DFT results

According to MS0, SrCrF6 [R-3m] has a magnetization M of 0.25 μ_B/atom.